Simulation summary

When the reaction Ti(CH2)(CH3)Cp2* → Ti(CH3)Cp2* + CH2* on Al-terminated Al3Ti(110) is calculated with harmonic transition-state theory on rev-vdW-DF2 (remark: this method missed its lab check on barriers; no saddle was found on the path), the log10(k_1/s⁻¹), forward step, T = 200 °C is 8.9, the log10(k_1/s⁻¹), forward step, T = 300 °C is 10.0, the log10(k_1/s⁻¹), forward step, T = 400 °C is 10.9 and the log10 of the backward rate constant in site⁻¹ s⁻¹ at 300 °C and unit coverages is 9.5.

We ran HSE06-D3(BJ)//r2SCAN+rVV10 on the reaction O-H* + SiH3(NMe2) → O-SiH3* + HNMe2 (first ligand exchange) on (101) face of α-cristobalite (SiO2) bearing 4.9 single silanols (≡Si–OH) per square nanometre (1.63 nm² cell) (remark: not checked against measurements) and found that its initial-state adsorption energy ΔE_ads (negative if energetically favourable) is -0.76 eV, its ΔE_rxn (separated reactants → separated products) is -0.66 eV, its reaction energy from separated reactants to separated products at the most favorable site found is -0.70 eV, its relative energy of the adsorbed product state before desorption (separated reactants = 0) is -1.41 eV and its E_des of the gas-phase product is 0.75 eV.